compound & space group & functional & width of the hyperbolic range of photon energy [eV] & chroma C* & lightness L* & redness a* & yellowness b* & least plasma energy over polarisations [eV] \\
\hline
La3Ag2Tl & P-3m1 & r2SCAN & 0.00 & 9 & 80 & -7 & 7 & 2.59 \\
Bi₆NbO₁₂ & R3̄ & r2SCAN & 0.13 & 4 & 49 & -2 & -4 & 0.95 \\
ScRhGe & Pnma & r2SCAN & 0.00 & 4 & 75 & -3 & 2 & 2.17 \\
Nb2Te & C2/m & r2SCAN & 0.00 & 2 & 77.1 & 0.00 & 2 & 1.91 \\